DFT results

Crystal, Case, Theory, Remark, Absolute height of the 1st of 4 peaks in the oxygen K-edge absorption spectrum [Mb], "O K-edge XANES peak height (absolute cross section, 2nd of 4 peaks) [Mb]", Oxygen K-edge X-ray absorption cross section at peak 3 of 4 [Mb], "O K-edge NEXAFS peak height (absolute cross section, 4th of 4 peaks) [Mb]"
reduced-density amorphous InGaZnO4 (ρ = 4.75 g cm⁻³), "O atom (neighbours Zn at 2.05 Å (which has 4 O), In at 2.17 Å (5 O), In at 2.19 Å (3 O), In at 2.30 Å (6 O); 2.94 Å from the defect) at an O vacancy (charge 0; the missing O was bonded to 2 In and 1 Zn; nearest metals In at 1.8 Å, Zn at 2.2 Å, In at 2.5 Å, Ga at 3.3 Å and In at 3.6 Å), 1 eV broadening, energy scale calibrated to ZnO's measured peak", LAK with a full core hole on r2SCAN geometries, not checked against measurements; a learned potential made the glass; includes a lasting rearrangement of the glass, 1.12, 0.59, 0.69, 0.47